adsorbed SiHF3 on Si-terminated NbSi2(10-12) / rev-vdW-DF2 (remark: this method missed its lab check; some starts fell apart, so it may be short-lived) / binding energy to the surface (negative if bound): -0.23 eV / reaction energy to form it from the gases HF, SiH4 and H2: -4.14 eV
EtSH adsorbed on α-quartz SiO2(0001) with 9.7 geminal silanols per nm², adsorbed without dissociation, 0.70/nm² / CCSD(T)-corrected RPA+rSE//r2SCAN+rVV10 (remark: this method missed its lab check) / ΔE_ads (negative means binding): -0.34 eV
hafnium dioxide in P21/c, #14, baddeleyite, a < b < c, β = 100°, uniaxial tensile stress along [10-1] / DFT-r2SCAN / Cauchy stress at 1% tensile strain: 1.64 GPa / Cauchy stress at 2.5% tensile strain: 4.32 GPa / Cauchy stress at 5% tensile strain: 9.10 GPa / Cauchy stress at 7.5% tensile strain: 13.8 GPa / Cauchy stress at 8.8% tensile strain: 16.0 GPa / Cauchy stress at 10% tensile strain: 17.3 GPa
SiH3 adsorbed on Si0.5Ge0.5(100)-(2×1), with one H on each dimer atom, coverage 0.82 per nm², intact / r2SCAN+rVV10 (remark: not checked against measurements; one random arrangement of the alloy; at best metastable, as a reacted form is lower in r2SCAN+rVV10; a bond of the surface opens) / ΔE_ads (negative means binding): -0.92 eV
romarchite (tin(II) oxide), Zn at an interstitial site (Zn_i) / r2SCAN+rVV10 with HSE06 band edges (remark: a further charge may be stable; a lower state may be missing; this method missed its lab check) / maximum stable charge state: 2 e / lowest value of q among the stable charge states: 0.00 e
a bilayer of MoSSe (Se-Mo-S from the bottom) on MoSSe (S-Mo-Se from the bottom) sliding from AbA BcB to AbA CaC stacking, sites lettered from the bottom, anions in capitals / DFT (LDA) (remark: not checked against measurements) / 2D stiffness coefficient C11 of a single layer: 135.2 N/m / 2D stiffness coefficient C12 of a single layer: 29.4 N/m
Ir adatom on a free-standing 1T-HfS2 monolayer with a nearest-neighbour S divacancy across the layer, one vacancy in the top and one in the bottom face, adsorbed state, relaxed / r2SCAN+rVV10 (remark: this method missed its lab check) / atom–sheet distance, measured from the sheet's mid-plane: 1.53 Å
polar orthorhombic (Pca21) HfO2 with Al on 6.25% of the cation sites and F on 3.12% of the anion sites, zero pressure, one Hf30Al2O62F2 SQS / DFT (LDA) / orientationally averaged static dielectric constant, clamped cell: 22.0 / low-frequency dielectric constant along [100], the long axis, at constant strain: 20.3 / constant-strain static dielectric constant, b-axis component: 23.2 / ε_cc(0) at fixed strain, c being the polar axis: 22.5
the aqueous cleavage of the In-O bond of In(OH)2(H2O)-OIn(OH)2(H2O) (a cluster model of In2O3) by OH⁻, 3 further explicit waters, etchant at 1 mol/L, hydrolysis / ωB97M-V/C-PCM//B3LYP-D4 (remark: this method missed its lab check; the metal has fewer neighbors than in many solids, so may react far more easily than its film; the metal may hold too few waters; ωB97M-V's barriers on metals are below measured ones; forms with a further bridge, which can be much lower, were left out) / Gibbs energy of activation at 25 °C taken as the largest increase from the reactants or any preceding minimum: 25.8 kJ mol⁻¹ / log10 of the reaction rate per bond in 1/s from the Eyring equation at 25 °C with 1 M etchant: 8.3
gas-phase reaction Y(iPr-amd)3 → Y(iPr-amd)2 + iPr-amd, iPr-amd: N,N'-diisopropylacetamidinato / PBE0-D3(BJ) / shortest Y-N bond length to the leaving ligand in the reactant: 2.356 Å / longest Y-N contact to the leaving ligand before dissociation, in the reactant: 2.369 Å / total bond order to the leaving ligand (Wiberg-Mayer analysis): 0.84 / QTAIM charge of the leaving ligand in the reactant: -0.75 e / electronic dissociation energy to unrelaxed fragments: 529 kJ mol⁻¹
the reaction SiH4* + Br* → SiH3* + HBr* on Mo(110) precovered with 6.2 Br per nm², 1.12 nm² cell / r2SCAN+rVV10//rev-vdW-DF2 (remark: the same calculation in rev-vdW-DF2 missed its lab check on clean surfaces' barriers; an adsorbed state may be short-lived; the barrier may be too high, as the path starts above the reactants' lowest state; only an estimate, as no saddle converged; further bonds break past the saddle) / reverse activation barrier from the separately adsorbed products: 0.72 eV
the gas-phase abstraction Ru(cymene)(chd) + H → Ru(cyclo[C(C(CH3)2)CHCHC(CH3)CHCH])(chd) + H2, chd: 1,3-cyclohexadiene, cymene: p-cymene / PW6B95-D3(BJ)//ωB97X-D3(BJ) (remark: the same calculation in ωB97M-V missed its lab check on transition metals' reaction enthalpies) / ΔH of reaction at 298 K: -76.0 kJ mol⁻¹